Simulation summary

| compound | symmetry | system | functional | result |
|---|---|---|---|---|
| BN | - | recoiling B atom, hexagonal BN structure, bonded to 3 N, 192-atom cell at 0 K, at r2SCAN+rVV10's lattice, kicked about 3° off [11-20], 33° from pointing at a bonded neighbour, on a line that passes 0.1 Å from the B atom 2.5 Å ahead | r2SCAN molecular dynamics | peak displacement of the struck atom (88.7 eV recoil) 2.30 angstrom |
| silica | - | recoiling Si atom, 180-atom α-quartz-type supercell at 0 K, primary knock-on atom with 4 bonded O neighbors, impulse tilted approx. 3° from [10-10] and 50° from the direction toward one of them, O atom at forward distance 4.0 Å and perpendicular distance 1.0 Å | r2SCAN molecular dynamics | peak displacement of the struck atom (11.9 eV recoil) 1.44 angstrom; peak displacement of the struck atom (14.3 eV recoil) 1.75 angstrom; peak displacement of the struck atom (17.2 eV recoil) 2.02 angstrom; peak displacement of the struck atom (20.6 eV recoil) 2.30 angstrom; peak displacement of the struck atom (24.8 eV recoil) 2.71 angstrom; peak displacement of the struck atom (29.7 eV recoil) 3.07 angstrom |
| disilicon dinitride oxide | - | recoiling O atom, sinoite structure with c < b < a, coordination 2 Si, 200-atom supercell at 0 K, recoil ≈3° away from [100], 18° from the nearest bond vector, path missing the Si atom 1.6 Å ahead by 0.5 Å | r2SCAN molecular dynamics | peak displacement of the struck atom (32.6 eV recoil) 3.25 angstrom; peak displacement of the struck atom (35.7 eV recoil) 3.99 angstrom |
| indium phosphide | F-43m | recoiling P atom, 144-atom simulation box at 0 K, 4 bonded In neighbours, impulse along [-0.08 -1 -0.75] at 33° to the direction towards one of them, P atom 4.1 Å forward along the recoil axis and 0.7 Å off it | r2SCAN molecular dynamics | peak displacement of the struck atom (6.91 eV recoil) 2.12 angstrom; peak displacement of the struck atom (8.29 eV recoil) 2.42 angstrom; peak displacement of the struck atom (9.95 eV recoil) 2.80 angstrom; peak displacement of the struck atom (11.9 eV recoil) 3.53 angstrom; peak displacement of the struck atom (14.3 eV recoil) 3.45 angstrom; peak displacement of the struck atom (15.7 eV recoil) 5.04 angstrom |
| aluminum antimonide | F-43m | recoiling Al atom, 144-atom simulation box at 0 K, 4 bonded Sb neighbours, impulse along [1 1 0.17] at 28° to the direction towards one of them, Al atom 4.3 Å forward along the recoil axis and 0.5 Å off it | r2SCAN molecular dynamics | peak displacement of the struck atom (17.2 eV recoil) 7.36 angstrom |
| AlAs | F-43m | recoiling Al atom, bonded to 4 As, 144-atom cell at 0 K, kicked along [0.34 0.92 -1], 49° from pointing at a bonded neighbour, on a line that passes 1.0 Å from the Al atom 3.9 Å ahead | r2SCAN molecular dynamics | peak displacement of the struck atom (6.91 eV recoil) 2.82 angstrom; peak displacement of the struck atom (8.29 eV recoil) 3.27 angstrom; peak displacement of the struck atom (9.09 eV recoil) 3.67 angstrom; peak displacement of the struck atom (9.95 eV recoil) 5.08 angstrom |
| antimony(III) telluride | - | recoiling Te atom, tetradymite structure, primary knock-on atom coordinated by 3 Sb, 140-atom simulation cell at 0 K with the r2SCAN+rVV10 lattice, Miller-Bravais recoil direction [0.09 0.91 -1 0.08], 16° from the nearest bond direction, straight-line path passing 0.8 Å from the Sb atom 2.9 Å ahead | r2SCAN molecular dynamics | peak displacement of the struck atom (6.91 eV recoil) 1.20 angstrom; peak displacement of the struck atom (11.9 eV recoil) 1.74 angstrom; peak displacement of the struck atom (14.3 eV recoil) 2.20 angstrom; peak displacement of the struck atom (15.7 eV recoil) 2.58 angstrom; peak displacement of the struck atom (17.2 eV recoil) 2.86 angstrom |
| tungsten diselenide | - | recoiling W atom, polytype 2H, knock-on atom with 6 bonds to Se, 150-atom box at 0 K, r2SCAN+rVV10 cell parameters, knock-on direction roughly 3° from [0001] and 48° away from heading toward a bonded neighbor, Se atom 4.9 Å ahead lying 0.2 Å off the launch axis | r2SCAN molecular dynamics | peak displacement of the struck atom (6.91 eV recoil) 0.85 angstrom; peak displacement of the struck atom (11.9 eV recoil) 1.28 angstrom; peak displacement of the struck atom (14.3 eV recoil) 1.57 angstrom; peak displacement of the struck atom (15.7 eV recoil) 1.87 angstrom; peak displacement of the struck atom (17.2 eV recoil) 2.97 angstrom |
| hafnia | - | recoiling O atom, m-phase (baddeleyite), a < b < c, β = 99°, 3 hafnium neighbours, supercell of 192 atoms at 0 K, launched along [-0.48 0.21 1], 46° from pointing at a bonded neighbour, closest approach of the path line 1.1 Å to the O atom 2.5 Å ahead | r2SCAN molecular dynamics | peak displacement of the struck atom (11.9 eV recoil) 2.02 angstrom; peak displacement of the struck atom (14.3 eV recoil) 2.16 angstrom; peak displacement of the struck atom (17.2 eV recoil) 2.24 angstrom; peak displacement of the struck atom (20.6 eV recoil) 2.29 angstrom; peak displacement of the struck atom (24.8 eV recoil) 2.34 angstrom; peak displacement of the struck atom (29.7 eV recoil) 2.40 angstrom |